formula & symmetry & theory & bulk modulus [GPa] \\
\hline
CoCu & P$\bar{3}$m1 & MACE-MPA-0 (machine-learned potential) & 152 \\
Ta$_{4}$NbVN$_{6}$ & P$\bar{6}$ & PET-OMAD-S (machine-learned potential) & 288 \\
EuAg$_{4}$Au & Cmmm & MACE-MPA-0 (machine-learned potential) & 65 \\
Ga$_{3}$Al$_{2}$PSb$_{4}$ & Cm & PET-OMat-S (machine-learned potential) & 50 \\
Na$_{2}$LiSb & P6$_{3}$mc & MACE-MPA-0+D3(BJ) (machine-learned potential) & 10 \\
BaLi$_{2}$GeSe$_{4}$ & I$\bar{4}$2m & MACE-MPA-0 (machine-learned potential) & 32 \\
Hf$_{2}$GeN$_{2}$O$_{3}$ & Cmc2$_{1}$ & MACE-MPA-0+D3(BJ) (machine-learned potential) & 137 \\
Al$_{2}$AsP & P2$_{1}$/m & GGA-PBEsol & 71 \\